Calculated properties

* BaTh2S5 [I4/mcm]: DFT-r2SCAN E_f -2.3 eV per atom
* NaLi4TaO5 [C2/m]: DFT-r2SCAN shear modulus μ 69 GPa, Young's modulus (Y) 168 GPa
* Li6BeSiN4 [I-4]: DFT-r2SCAN shear modulus μ 88 GPa, Young's modulus (Y) 213 GPa
* α-manganese monosulfide: r2SCAN+rVV10 ρ 4.24 g/cm3, energy relative to the most stable decomposition products 13 meV atom⁻¹, cohesive energy of the solid 4.36 eV per atom [experiment: density = 4 g/cm³ (α, cubic, 298 K), cohesive energy = 773.7 kJ/mol (enthalpy of atomisation at 298 K)]
* PbCdBa [Pnma]: DFT-PBE mean atomic volume 34 Å3/atom
* Ag₈K₃F₆ [P3̄], spin polarization neglected: DFT-r2SCAN E_f -1.4 eV per atom
* gamma-calcium orthosilicate [Pnma]: DFT-r2SCAN ρ 2.98 g/cm3, energy relative to the most stable decomposition products -34 meV atom⁻¹, cohesive energy of the solid 6.21 eV per atom [experiment: density = 2.974 g/cm³ (γ (calico-olivine), neutron powder diffraction)]
* BiTi₆Sb [Pmna]: DFT-PBE net spin moment 0.0 μ_B/atom